Simulation summary

OH-terminated α-cristobalite SiO2(101) with 4.9 OH nm⁻² as single silanols, reaction O-Si(OEt)3* + H → O-Si(OEt)2(OCHMe)* + H2 (hydrogen abstraction by a radical; following O-H* + Si(OEt)4 → O-Si(OEt)3* + EtOH; the grafted Si is bonded to one O of the surface), lateral cell size 1.63 nm²; rev-vdW-DF2//r2SCAN+rVV10 (remark: not checked against measurements; no other adsorption site was searched); E(pre-reaction complex) − E(surface) − E(gas-phase reactant): -0.03 eV
Si(111), with one H on each top Si atom, etch step (*Si)GeH2F + H2O(g) → *SiH + GeH2F(OH)(g) (H2O breaking the last Ge-Si back bond), 1.15 nm² cell; r2SCAN+rVV10 (remark: not checked against measurements); E_ads = E(surface + reactant) − E(surface) − E(reactant): -0.32 eV; reaction energy from separated reactants to separated products: 0.13 eV; E(adsorbed products) − E(separated reactants): -0.03 eV; desorption energy E_des of the volatile product: 0.16 eV